First-principles data

## Ag₈Al₃ [C2/m]
DFT-r2SCAN results
a: 9.203 angstrom
lattice constant b: 3.893 angstrom
unit-cell parameter c: 10.57 angstrom
density: 8.597 g cm⁻³
average nearest-neighbor distance: 2.803 angstrom
interaxial angle β in the conventional cell: 105.7 °

## Na2ThP2 [P-3m1], (10-11) surface, 10.1 Å film
DFT-HSE06 results
calculated energy band gap: 1.86 eV